Simulation summary

## Ca4Ag2Ga (R-3m), (10-11) surface, 4.4 Å film
DFT-r2SCAN results
average nearest-neighbour interatomic distance: 2.959 Å
height difference between the highest and lowest nuclei in the film: 3.487 Å
shortest interatomic distance d_min: 2.927 Å